Simulation summary

| Formula | Symmetry | Case | Theory | Result |
|---|---|---|---|---|
| ordered Ge<sub>0.5</sub>Si<sub>2.5</sub>N<sub>4</sub> | I-4, No. 82 | -2% (110) biaxial strain | DFT (PBEsol) | electron band mass 0.61 m₀ |
| Ge<sub>2</sub>NiPd | Pmn2<sub>1</sub>, No. 31 | - | MACE-MPA-0 (machine-learned potential) | lowest zone-centre optic mode frequency (negative when imaginary) 78.09 1/cm |
| ordered PbGe<sub>0.25</sub>Sn<sub>0.75</sub> | P2, No. 3 | +2% uniaxial strain parallel to [001] | DFT (LDA) | mean density of states in a window of roughly ±0.2 eV centred on E<sub>F</sub> 0.124 states/eV per atom; strain energy per atom 1.576 meV atom⁻¹; uniaxial stress σ (positive in tension) 0.811 GPa |
| Lu2MnGeTe5 | P3m1 | on the lattice of Sc2MnGeTe5 | rev-vdW-DF2 | average nearest-neighbor distance 2.894 Å; average distance from the Lu site to its 6 nearest neighbors 2.996 Å |